We ran HSE06 on B on Mg's site next to interstitial H in MgO in Fm-3m and found that its binding energy (positive if they attract) (B_Mg(+1) + H_i(+1) → B_Mg–H_i(+2)) is 1.16 eV and its binding energy (positive if they attract) (B_Mg(+1) + H_i(-1) → B_Mg–H_i(0)) is 4.21 eV.
When a S-site vacancy (V(S)) in rubidium yttrium sulfide RbYS2 in #166 is calculated with r2SCAN+rVV10 with HSE06 band edges (remark: further charges may be stable), the unpaired electrons (charge +2) is 0.00, the unpaired electrons (charge +1) is 1 and the unpaired electrons (charge 0) is 0.00.
When Br at the Se position (Br(Se)) in 2H ε-gallium selenide (site 2g at 0 0 0.35) is calculated with r2SCAN+rVV10 with HSE06 band edges, the unpaired electrons (charge +1) is 0.00, the unpaired electrons (charge 0) is 1 and the unpaired electrons (charge -1) is 0.00.
When F at the S position (F(S)) in barium palladium sulfide BaPd2S4 in #11 (site 2e at 0.8 0.25 0.51) is calculated with HSE06, the transition level above valence band (+1/0) is 0.29 eV, the transition level below conduction band (+1/0) is 1.49 eV, the transition level above valence band (0/-1) is 0.84 eV and the transition level below conduction band (0/-1) is 0.94 eV.